Computed values

monoclinic HfO2 [P21/c], C on O's site next to Ti on Hf's site, charge -1, spin 1/2, on the O site with 4 Hf at a mean 2.20 Å, about C1 symmetry, nucleus: Ti with 6 O at 1.93 to 2.36 Å and 1 C at 1.98 Å, part of the defect, 1.98 Å from the atom with the most spin / r2SCAN on HSE06 geometries (remark: transition-metal guests' couplings missed their lab check; this charge is never the stable one; the orbital term is left out, and may be large; in a test radical the isotropic part was over 25% off the all-electron value) / axial component of the ⁴⁷Ti hyperfine tensor, (A∥ − a$_{iso}$)/2 -0.68 MHz